Calculated properties

1. TiPt2O6 (#12): r²SCAN average sound velocity vm 2.76 km s⁻¹, highest acoustic velocity v_max over all propagation directions 7.30 km s⁻¹, minimum sound velocity over all directions 1.07 km s⁻¹, characteristic acoustic impedance of the polycrystalline material 47.9 MRayl, Cahill minimum thermal conductivity κ_min at room temperature 1.03 W/(m·K)